[HSE06 hybrid DFT] NaLiCa2Tl2Sn2 (P-4m2): ΔE_mix vs. F-43m NaCaTlSn and F-43m LiCaTlSn = 0.654 meV/atom